DFT results

carbon-doped oxide (SiCOH) with one CH3 per Si (amorphous Si₂₂C₂₂O₃₃H₆₆ model), one Xe atom, site of lowest insertion energy in one supercell, nearest atom of the unperturbed glass 2.68 Å from its center, tightest contact Xe–H 3.07 Å
functional: r2SCAN+rVV10
remark: not checked against measurements; the glass is a bond-switching model
energy of solution from the gas phase (negative if energetically favourable): -0.28 eV
zero-point vibrational energy (ZPVE) correction to the solution energy: 0.01 eV

reaction N₂H₄* + I* → NH₂NH* + HI* on the Mo(111) surface
functional: rev-vdW-DF2
remark: not checked against measurements
reaction energy for separately adsorbed reactants and products: 1.28 eV

RhCl(CO)₂* + B* → Rh(CO)₂* + BCl* on Rh(111) (23.8 B/nm² precoverage), 1.01 nm² surface supercell
functional: rev-vdW-DF2
remark: this method missed its lab check on clean surfaces' barriers; the surface itself rearranges; an adsorbed state may be short-lived; it may split as it lands; the layer has a lower arrangement that the search missed; the barrier may be too high, as the path starts above the reactants' lowest state; the layer rearranges into a lower form than its reference
energy barrier measured from the isolated adsorbed reactants: 1.92 eV

beta-silicon nitride in P6₃/m, no. 176, defect pair of a phosphorus substitutional on silicon and a phosphorus substitutional on silicon, charge -1, spin 1/2, about C1 symmetry, nucleus: N with 3 Si at 1.72 to 1.74 Å, 3.04 Å from the atom with the most spin
functional: DFT-HSE06
remark: this charge is never the stable one
isotropic hyperfine parameter A_iso of ¹⁴N: 4.56 MHz
¹⁴N dipolar HFCC A_dip (A∥ = A_iso + 2A_dip): 1.74 MHz
¹⁴N nuclear quadrupole coupling constant: -2.46 MHz
nuclear quadrupole coupling asymmetry η: 0.15
integrated spin magnetization in the atom's Voronoi volume: 0.042 electrons
s contribution to the site's PAW-sphere spin magnetisation: 0.002 electrons

silicon (100)-(2×1) surface, dimer dangling bonds each saturated by one H, reaction Si-H* + ZrCl4 → Si-ZrCl3* + HCl (ligand exchange on a hydrogen-ended surface), surface cell area 1.18 nm²
functional: ωB97M-V//r2SCAN+rVV10 with a CCSD(T) cluster correction
remark: not checked against measurements
E_a (relative to the adsorbed state): 1.76 eV
transition-state energy relative to the separated reactants: 1.17 eV
barrier for the back reaction of the adsorbed products: 0.26 eV
energetic span of the reaction path, desorption included (largest rise from any state to a later one): 1.87 eV

CuAu-I ordered In₀.₅Ga₀.₅As, iridium substitutional on gallium, μ_tot(q = +1) = 1 μB, μ_tot(q = 0) = 2 μB
functional: DD-r2SCAN
remark: the spin is unsure; such values missed their lab check
reorganisation energy λ for q = +1, starting at the q = 0 equilibrium geometry: 0.13 eV
Huang–Rhys factor in charge state +1, starting from the geometry of charge state 0: 11
energy of the effective phonon mode at charge +1, 1D configuration coordinate for the +1/0 transition: 12 meV
reorganisation energy λ for q = 0, starting at the q = +1 equilibrium geometry: 0.14 eV
Huang–Rhys factor in charge state 0, starting from the geometry of charge state +1: 11
energy of the effective phonon mode at charge 0, 1D configuration coordinate for the +1/0 transition: 12 meV

c-indium(III) oxide, magnesium substitutional on indium, charge +1, spin 1, on the In site with 6 O at a mean 2.19 Å, about C1 symmetry, nucleus: In with 5 O at 2.09 to 2.20 Å, 3.7 Å from the atom with the most spin
functional: r2SCAN on HSE06 geometries
remark: a lower, rearranged state exists; the isotropic part lacks core polarization
¹¹⁵In isotropic hyperfine constant: -79.8 MHz
axial component of the ¹¹⁵In hyperfine tensor, (A∥ − a_iso)/2: 0.52 MHz

one Pd atom on free-standing monolayer h-BN with a single B vacancy, at 6% biaxial tension
functional: rev-vdW-DF2 on r2SCAN+rVV10 geometries
remark: not checked against measurements; leaving the opening costs more
E_b for penetration through the sheet, from the landing site: 0.60 eV

α-cristobalite SiO₂ (101) with silanol number α_OH = 4.9 nm⁻² (single silanols), Al atom (bonded to C and 2 Cl, and to O of the surface) of intact adsorbed AlMeCl2, θ = 0.61 nm⁻²
functional: PBEsol ΔSCF on r2SCAN+rVV10 geometries
remark: not checked against measurements
core-level Al 2p3/2 binding-energy shift (relative to Al bonded to C and 2 Cl in gaseous AlMeCl2): -1.35 eV

an interstitial O2 molecule in amorphous In-Ga-Zn oxide (In:Ga:Zn = 1:1:2), mean over sites beside voids
functional: DFT-r2SCAN
remark: a learned potential made the glass; not checked against measurements, and a related check on crystals missed
(0/2-) CTL below the CBM: 0.35 eV
(0/-) CTL below the CBM: 0.35 eV
(-/2-) CTL below the CBM: 0.35 eV

reaction BHI(g) + e⁻ → BI⁻(g) + H(g)
functional: CCSD(T)//ωB97X-D3(BJ)
remark: not checked against measurements
thermochemical threshold E_th(0 K): 2.25 eV

underdense amorphous InGaZnO₄ of density 4.75 g/cm³, metal with a share of the trapped electrons at an O vacancy (charge 0)
functional: LAK ΔSCF on r2SCAN geometries
remark: not checked against measurements; a learned potential made the glass; most sites include a lasting rearrangement of the glass
Zn 2p ⟨ΔE_b⟩ over 7 Zn sites (zero at the mean Zn binding energy of the film without defects): -0.06 eV
min. ΔBE(Zn 2p) (7 Zn sites, vs. mean Zn BE of the defect-free film): -0.78 eV
highest zinc 2p binding-energy shift among the 7 sites occupied by zinc, with that element's mean in the defect-free film taken as zero: 0.48 eV
Zn 2p binding energy shift scatter (1σ, 7 sites where the selected atom is Zn): 0.43 eV
ΔE_B(Zn 2p) relative to the Zn average in the defect-free film (mean of the 4 sites coordinated to 2 O): 0.17 eV
ΔE_B(Zn 2p) relative to the Zn average in the defect-free film (mean of the 3 sites coordinated to 3 O): -0.38 eV

ruthenium in P6₃/mmc, no. 194, isolated 1.22 nm thick (112̄0) slab, 9 ML thick
functional: DFT-r2SCAN
remark: magnetic here, unlike the bulk, perhaps spuriously
geometry-optimised interlayer separation (layers 1 and 2 from the top): 1.254 Å
geometry-optimised interlayer separation (layers 2 and 3 from the top): 1.344 Å
geometry-optimised interlayer separation (layers 3 and 4 from the top): 1.374 Å

tungsten in Im3̄m, no. 229, isolated 0.9 nm thick (110) slab, 4 ML thick
functional: RPBE on rescaled r2SCAN geometries
Fermi-level DOS per atom: 0.695 states/(eV atom)

isolated S atom on suspended monolayer h-BN with one N monovacancy, the relaxed defect's two sides differ, and one is called the upper, where it lands from below
functional: rev-vdW-DF2 on r2SCAN+rVV10 geometries
total spin magnetic moment: 1 Bohr magnetons

wurtzite Al₀.₇₅Sc₀.₂₅N(0001) capacitor with Hf(0001) electrodes under short-circuit boundary conditions, 8 cation planes thick, ordered alloy with zigzag chains of the rarer cation, hcp Hf strained to fit the film, single domain, planes counted from the interface that the polarization points away from
functional: r2SCAN+rVV10
remark: not checked against measurements; an interface reacted
DOS at the Fermi level in cation layer 7: 0.0078 per eV per cation
DOS at the Fermi level in cation layer 8: 0.044 per eV per cation

gaseous TaO2⁺, singlet, cation of: tantalum dioxide
functional: ωB97X-D3(BJ)
center–ligand internuclear distance R(Ta–O): 1.686 Å
bond angle ∠(O–Ta–O): 104 °

MoF₆ + HCl → MoClF₅ + HF (gas-phase protonolysis)
functional: ωB97M-V//ωB97X-D3(BJ)
ratio of the Eckart tunneling-corrected to the uncorrected rate constant for the highest TS at 100 °C: 1.2
ratio of the Eckart tunneling-corrected to the uncorrected rate constant for the highest TS at 200 °C: 1.1
ratio of the Eckart tunneling-corrected to the uncorrected rate constant for the highest TS at 300 °C: 1.1
ratio of the Eckart tunneling-corrected to the uncorrected rate constant for the highest TS at 400 °C: 1.1

dimerized Si₀.₅Ge₀.₅(100) (2×1) with one Cl at each end of every dimer, after O adsorption at an areal density of 6.5 atoms per nm², reaction O(g) → O(surface), surface unit cell of 1.23 nm²
functional: RPBE//r2SCAN+rVV10
remark: r2SCAN+rVV10 missed its lab check on metals; a rebuilt layer, which a real surface needn't reach; one random arrangement of the alloy
mean reaction energy between zero coverage and this coverage: -6.11 eV

gamma-ZrH in P42/mmc, r2SCAN structure
functional: r2SCAN + Boltzmann transport with a constant mean free path
remark: this method missed its lab check; the mean Hall coefficient's sign depends on the scattering that is assumed; the bands' parts of the mean Hall coefficient nearly cancel, so unequal scattering could change even its sign; so anisotropic that a polycrystal's value can lie far from the mean
weak-field ordinary Hall coefficient at 295 K with the magnetic field along the a axis: -1.02 ×10⁻¹⁰ m³/C
initial slope dρ_H/dB of the ordinary Hall resistivity at 295 K for B ∥ c (negative if electron-like): 1.69 ×10⁻¹⁰ m³/C
orientationally averaged weak-field ordinary Hall coefficient at 295 K: -0.118 ×10⁻¹⁰ m³/C

SiH₃Cl on Si-terminated TaSi₂(101̄2)
functional: optB88-vdW//rev-vdW-DF2
remark: the same calculation in rev-vdW-DF2 missed its lab check
ΔE_ads (negative for stable adsorption): -0.81 eV
formation energy relative to SiH₄(g), HCl(g) and H₂(g): -1.59 eV

gallium nitride, magnesium substitutional on gallium, q = -1, defect density 1×10²⁰ cm⁻³, without phonon-carrier scattering
functional: PBEsol (partly with r2SCAN force constants) + T-matrix and Boltzmann transport
remark: the same calculation in r2SCAN missed its lab check on dopants that give free carriers
mean phonon-defect scattering rate at 1 THz (mass perturbation only): 0.020 ns⁻¹
mean phonon-defect scattering rate at 1.5 THz (mass perturbation only): 0.099 ns⁻¹
mean phonon-defect scattering rate at 2 THz (mass perturbation only): 0.31 ns⁻¹
mean phonon-defect scattering rate at 3 THz (mass perturbation only): 1.5 ns⁻¹
mean phonon-defect scattering rate at 4 THz (mass perturbation only): 5.6 ns⁻¹
mean phonon-defect scattering rate at 6 THz (mass perturbation only): 40 ns⁻¹

aqueous half-reaction [Mn(NH3)(H2O)5]³⁺ + H2O + e⁻ ⇌ [Mn(NH3)(H2O)6]²⁺
functional: LC-ωPBE-D3(BJ)/SMD//B3LYP-D4 with no outer waters and a literature proton hydration energy
remark: the same calculation in ωB97M-V/SMD missed its lab check; the method's mean absolute error on like measurements is 0.44 V
standard redox potential (vs. SHE): 1.71 V

CaHg₃ in P6₃/mmc, no. 194, cell and coordinates from the r²SCAN meta-GGA
functional: DFT-HSE06
ρ₀λ product along a (constant mean free path approximation): 13.4 ×10⁻¹⁶ Ω m²
product of bulk resistivity and electron mean free path for current along c, with constant mean free path: 11.6 ×10⁻¹⁶ Ω m²
resistivity × mean free path (constant MFP, based on direction-averaged conductivity): 12.8 ×10⁻¹⁶ Ω m²